Calculated properties

trigonal Ga5AlN2As4 (P3m1, No. 156) by HSE (remark: doubtful: it includes the strain energy of another functional's geometry) => formation energy -0.22 eV per atom
YHfB4 (Immm) by r²SCAN => formation energy -0.82 eV per atom
rhombohedral SnGe3SeTe3 (R3m, No. 160) by LDA => formation energy -0.13 eV per atom
Sn3MgO4 (Amm2) by HSE (remark: doubtful: it includes the strain energy of another functional's geometry) => formation energy -1.49 eV per atom